Calculated properties

Within AM05, monoclinic SnGe3Si2N8 (Pm, No. 6) is found to have a mean electron effective mass of 0.34 m_e.
tetragonal CdSn4S5 (I4/mmm, No. 139) (biaxially strained by -0.75% in the (001) plane) was studied in PBEsol, where its strain normal to the (001) plane equals 0.185 %.
Within MACE-MPA-0 (machine-learned potential), SnGe2SiO8 (Immm) is found to have a volume of 10.0 Å³/atom.
Within PBE+D3(BJ), monoclinic ordered Sn0.5Ge0.5Se2 (C2/m, No. 12) (C2/m ordering) is found to have a lattice constant a of 13.45 Å, a lattice constant b of 3.734 Å, a lattice constant c of 6.473 Å, a density of 5.881 g/cm³ and a mean distance to the nearest neighbour of 2.613 Å.